1. 2D heterostructure ZrS2/PtSeTe: HSE06 with r2SCAN's spin-orbit shift (remark: unreliable, as it has next to no gap) theoretical Eg(PtSeTe) 1.13 eV, theoretical Eg(ZrS2) 1.98 eV
2. 2D heterostructure SiH/HfSe2: HSE06 with r2SCAN's spin-orbit shift theoretical Eg(HfSe2) 1.13 eV, theoretical Eg(SiH) 2.91 eV
3. PtS2 on PtTe2: HSE06 with r2SCAN's spin-orbit shift theoretical Eg(PtTe2) 0.646 eV, theoretical Eg(PtS2) 2.62 eV
4. ZrSe2 on MoTeS: HSE06 with r2SCAN's spin-orbit shift theoretical Eg(MoTeS) 1.49 eV, theoretical Eg(ZrSe2) 1.08 eV
5. 2D heterostructure PtSe2/MoSSe: HSE06 with r2SCAN's spin-orbit shift theoretical Eg(MoSSe) 1.94 eV, theoretical Eg(PtSe2) 1.74 eV
6. 2D heterostructure Mo0.75W0.25Se2/MoSeS: HSE06 with r2SCAN's spin-orbit shift theoretical Eg(MoSeS) 1.94 eV, theoretical Eg(Mo0.75W0.25Se2) 1.78 eV
7. 2D heterostructure HfNCl/SnS2: HSE06 with r2SCAN's spin-orbit shift theoretical Eg(SnS2) 2.46 eV, theoretical Eg(HfNCl) 3.37 eV
8. 2D heterostructure WTe2/HfSe2: HSE06 with r2SCAN's spin-orbit shift (remark: unreliable, as it has next to no gap) theoretical Eg(HfSe2) 1.13 eV, theoretical Eg(WTe2) 1.14 eV